Simulation summary

formula, case, functional, remark, result
aqueous cleavage of the Si-O bond of Si(C2H5)(OH)2-OSiH3 (a cluster model of a low-k film or a silane's monolayer) by HF2⁻, "associative attack at 1 molar etchant, with 3 more water molecules included explicitly", ωB97M-V/SMD//B3LYP-D4, this method missed its lab check; the change with temperature is unreliable; a lower path may exist, activation free energy at 80 °C (largest rise from the reactants or any earlier minimum) 73.0 kJ mol⁻¹; log10 of the per-bond transition state theory rate in s⁻¹ at 80 °C in 1 M etchant 2.1
the aqueous cleavage of the Si-Si bond of SiF-Si across the dimer of a nine-atom cage cut from Si(100) and capped with H (a cluster model of silicon) by HF, "3 further explicit waters, etchant at 1 mol/L, associative path", ωB97M-V/SMD//B3LYP-D4, this method missed its lab check; the change with temperature is unreliable, activation free energy at 80 °C (largest rise from the reactants or any earlier minimum) 76.3 kJ mol⁻¹; log10 of the per-bond transition state theory rate in s⁻¹ at 80 °C in 1 M etchant 1.6
wet-etch step in which aqueous F⁻ breaks the Si-H bond on silicon (modeled as the cluster Si(SiH3)(OH)2-H), "associative attack at 1 molar etchant, with 3 more water molecules included explicitly", ωB97M-V/SMD//B3LYP-D4, this method missed its lab check; the change with temperature is unreliable, activation free energy at 80 °C (largest rise from the reactants or any earlier minimum) 79.8 kJ mol⁻¹; log10 of the per-bond transition state theory rate in s⁻¹ at 80 °C in 1 M etchant 1.1
aqueous cleavage of the Si-F bond of Si(OH)3-F by water (helped by F⁻), "associative attack at 1 molar etchant, with 3 more water molecules included explicitly", ωB97M-V/SMD//B3LYP-D4, this method missed its lab check; the change with temperature is unreliable, activation free energy at 80 °C (largest rise from the reactants or any earlier minimum) 66.8 kJ mol⁻¹; log10 of the per-bond transition state theory rate in s⁻¹ at 80 °C in 1 M etchant 3.0
"aqueous Si–O hydrolysis (cluster: Si(OSiH3)2F-OSiH3, model for: SiO2, reagent: H2O, assisting species: HF)", "associative attack at 1 molar etchant, with 3 more water molecules included explicitly", ωB97M-V/SMD//B3LYP-D4, this method missed its lab check; the change with temperature is unreliable, activation free energy at 80 °C (largest rise from the reactants or any earlier minimum) 82.2 kJ mol⁻¹; log10 of the per-bond transition state theory rate in s⁻¹ at 80 °C in 1 M etchant 0.7
breaking of the Si-O bond in Si(OH)3-OB(OH)3⁻ (a model cluster for borosilicate glass) by OH⁻ in aqueous solution, "associative attack at 1 molar etchant, with 3 more water molecules included explicitly", ωB97M-V/SMD//B3LYP-D4, this method missed its lab check; the change with temperature is unreliable; continuum solvation is poor at so high a charge, activation free energy at 80 °C (largest rise from the reactants or any earlier minimum) 69.8 kJ mol⁻¹; log10 of the per-bond transition state theory rate in s⁻¹ at 80 °C in 1 M etchant 2.5
"Si-F hydrolysis (aq., HF-assisted, Si(SiH3)3-F cluster for post-halogen-etch Si)", "associative attack at 1 molar etchant, with 3 more water molecules included explicitly", ωB97M-V/SMD//B3LYP-D4, this method missed its lab check; the change with temperature is unreliable, activation free energy at 80 °C (largest rise from the reactants or any earlier minimum) 79.3 kJ mol⁻¹; log10 of the per-bond transition state theory rate in s⁻¹ at 80 °C in 1 M etchant 1.1
aqueous cleavage of the Si-Si bond of SiH2-SiH2 in the ring SiH2(SiH2)3 (a cluster model of amorphous silicon) by F⁻, "associative attack at 1 molar etchant, with 3 more water molecules included explicitly", ωB97M-V/SMD//B3LYP-D4, this method missed its lab check; the change with temperature is unreliable, activation free energy at 80 °C (largest rise from the reactants or any earlier minimum) 60.2 kJ mol⁻¹; log10 of the per-bond transition state theory rate in s⁻¹ at 80 °C in 1 M etchant 4.0
Si–O bond cleavage in the silicon oxynitride cluster model Si(NHSiH3)(OSiH3)(OH)-OSiH3 by HF together with H3O⁺ in aqueous solution, "reactants plus 3 explicit H2O, preformed etchant complex conc. 1 M, associative mechanism", ωB97M-V/SMD//B3LYP-D4, this method missed its lab check; the change with temperature is unreliable, activation free energy at 80 °C (largest rise from the reactants or any earlier minimum) 40.7 kJ mol⁻¹; log10 of the Eyring rate constant per bond (s⁻¹) at 80 °C and 1 M preassociated etchant 6.8
aqueous cleavage of the Si-O bond of Si(OSi(OH)3)F2-OSi(OH)3 (a cluster model of SiO2) by OH⁻, "associative attack at 1 molar etchant, with 3 more water molecules included explicitly", ωB97M-V/SMD//B3LYP-D4, this method missed its lab check; the change with temperature is unreliable, activation free energy at 80 °C (largest rise from the reactants or any earlier minimum) 51.6 kJ mol⁻¹; log10 of the per-bond transition state theory rate in s⁻¹ at 80 °C in 1 M etchant 5.2
cleavage of the Si–N bond of the silicon nitride cluster model Si(OH)3-N(SiH3)2 by HCl in aqueous solution, "reactants plus 3 explicit H2O, preformed etchant complex conc. 1 M, direct non-adduct route", ωB97M-V/SMD//B3LYP-D4, this method missed its lab check; the change with temperature is unreliable; ωB97M-V's Si-N barriers are far below those from measured etch rates, activation free energy at 80 °C (largest rise from the reactants or any earlier minimum) 64.0 kJ mol⁻¹; log10 of the Eyring rate constant per bond (s⁻¹) at 80 °C and 1 M preassociated etchant 3.4
the aqueous cleavage of the Al-N bond of Al(OH)2(H2O)-NHAl(OH)2(H2O) (a cluster model of AlN) by HF2⁻ with NH4⁺, "3 further explicit waters, etchant at 1 mol/L, its parts already together, a path on which the metal first binds the new group", ωB97M-V/SMD//B3LYP-D4, "this method missed its lab check; the change with temperature is unreliable; the metal has fewer neighbors than in many solids, so may react far more easily than its film; the metal may hold too few waters; ωB97M-V's barriers on metals are below measured ones; forms with a further bridge, which can be much lower, were left out", activation free energy at 80 °C (largest rise from the reactants or any earlier minimum) 41.5 kJ mol⁻¹; log10 of the Eyring rate constant per bond (s⁻¹) at 80 °C and 1 M preassociated etchant 6.7